With r²SCAN, we obtain for TbFeAl4 (P21/m) (remark: 4f moments left out) a net magnetic moment of 0.00 μB/atom. Calculations on Ti3SnC2 MAX phase (P6_3/mmc, no. 194) with r²SCAN yield a net magnetic moment of 0.00 μB/atom. Calculations on cubic ZrSn (Fm-3m, no. 225) with r2SCAN+rVV10 yield a net magnetic moment of 0.00 μB/atom. With r²SCAN, we obtain for ScTi2Al5 (I4/mmm) a net magnetic moment of 0.00 μB/atom.